Calculated properties

At the r2SCAN on r2SCAN+rVV10 geometries level, 2H-phase MoS2 (P63/mmc) with 2% Ta-for-Mo substitution (dopant concentration 3.7×10²⁰ cm⁻³) (bulk layered material, ordered neutral dopants, lattice constants fixed at pristine r2SCAN+rVV10 values, SOC neglected) (remark: the same calculation in HSE06 missed its lab check) shows an optical effective mass along c of the undoped host in the rigid-band approximation at the same hole concentration of 0.913 m0 and an optical mass m*_opt normal to c (undoped host, rigid bands, same hole concentration) of 0.734 m0. According to r2SCAN+rVV10, the reaction Hf(py)2* + 4 F* → Hf vacancy + HfF4(py)2(g) (py = pyridine) at a top Hf atom (originally bonded to 5 F and 1 O) on amorphous-phase HfO2, θ(F) = 6.7 nm⁻² (1.19 nm² supercell) (remark: not checked against measurements; a state may be metastable; one patch of a glass that a learned potential made; the surface is metastable, as it has a lower form) has an energy to desorb the etch product of 4.55 eV. At the a collision-limit estimate on r2SCAN-D4//PBE0-D3(BJ) level, the gas-phase reaction Zn(CH2SiMe3)Cl → ZnCl + CH2SiMe3 (remark: not checked against measurements) shows a log10 of the upper limit to the high-pressure-limit rate constant (s⁻¹) at 200 °C of -13.6, a log10 of the upper limit to the high-pressure-limit rate constant (s⁻¹) at 300 °C of -7.9 and a log10 of the upper limit to the high-pressure-limit rate constant (s⁻¹) at 400 °C of -3.8. At the ωB97X-D3(BJ) level, gaseous SiCl2(PH3)⁻ (doublet, in loosely held pieces, anion of: dichloro(phosphine)silicon) shows a Si-Cl distance (min.) of 2.207 Å and a Si–P distance of 3.532 Å.